First-principles data

* CdO4Sn3 [I4mm, no. 107]: DFT (r2SCAN) (remark: doubtful: it includes the strain energy of another functional's geometry) energy of formation -1.26 eV/atom
* ClFeS [C2/m, no. 12]: DFT (LDA) density of states within about 0.2 eV of the Fermi level 0.725 states/eV per atom, spin polarisation near the Fermi level -22.24 %, largest spin moment on one atom 1.024 μB